DFT results

formula & system & method & remark & result \\
\hline
H/Si(001)-(2×1) (fully covered apart from the reacting sites) & band of the Si-H stretch of SiH bonded to Cl and two Si (one mode per cell) at the reacting site before the step Cl* + H* → HCl(g) (with both atoms from the first of two neighbouring top atoms that aren't dimerised (SiH-Cl and SiH-H); each site atom also has an outer H), in-plane cell area of 2.4 nm² & PBEsol & not checked against measurements & IIR per cell (E ⊥ surface) 0.1 km/mol \\
α-cristobalite SiO2(101) with 4.9 NH2 per nm² & band of the C-C stretch of CH3 bonded to C (mixed with the N-C stretch of CH3 bonded to N; 2 modes per cell) at the reacting site after the step N-H* + Hf(NEtMe)4 → N-Hf(NEtMe)3* + HNEtMe, 1.6 nm² cell & rev-vdW-DF2 & not checked against measurements; one of several forms of this termination; the product may have lower forms & IIR per cell (E ⊥ surface) 25 km/mol \\
(0001) face of beta-Si₃N₄ carrying 6.0 NH₂ sites and 6.0 NH sites per nm² & band of the rock of NH2 bonded to Si (one mode per cell) at the reacting site before the step N-HfCl3* + NH3 → N-HfCl2(NH2)* + HCl (earlier: HfCl4 binds at N-H and loses Cl as HCl), in-plane cell area of 1.5 nm² & rev-vdW-DF2 & not checked against measurements; less sure, as it couples to atoms that were held & IIR per cell (E ⊥ surface) 27 km/mol \\
hydroxyl-covered (0001) face of alpha-Al₂O₃ with 15.3 bridged OH groups/nm² & band of the O-H stretch of hydrogen-bonded OH bonded to two Al (one mode per cell) at the reacting site before the step O-H* + MoF6 → O-MoF5* + HF, in-plane cell area of 1.4 nm² & PBEsol & not checked against measurements; rough, from few k-points & in-plane IR intensity per cell (x + y) 700 km/mol \\
AlN(101̄0) with 1 ML NH₂ atop surface Al and 1 ML H atop surface N (one per site) & band of the wag of CH2 bonded to C and N (2 modes per cell) at the reacting site after the step N-H* + Hf(NEtMe)4 → N-Hf(NEtMe)3* + HNEtMe, in-plane cell area of 0.9 nm² & PBEsol & not checked against measurements; the product may have lower forms & IIR per cell (E ⊥ surface) 0.2 km/mol \\
Ge(110) with adsorbed H covering the rest of the surface & band of the bend of SH bonded to Ge (one mode per cell) at the reacting site after the step H2S(g) → SH* + H* (at two bonded surface atoms (bare Ge and bare Ge)), in-plane cell area of 1.4 nm² & r²SCAN+rVV10 & not checked against measurements; this method's intensities are noisy on Si and Ge, and weak ones by twofold or more; the product may have lower forms & IIR per cell (E ⊥ surface) 0.1 km/mol \\